According to DFT (r2SCAN), MgScPt4Ga2 [Amm2] has an a of 7.185 Å, a b-axis lattice constant of 3.330 Å, a lattice parameter c of 10.88 Å, a mass per unit volume of 12.62 g/cm3 and a ⟨d_NN⟩ of 2.598 Å.

According to DFT-PBEsol, CrPt5P [P4/mmm] (spins alternating (001) planes) has an a of 3.894 Å, a lattice parameter c of 6.844 Å, a mass per unit volume of 16.93 g/cm3 and a ⟨d_NN⟩ of 2.520 Å.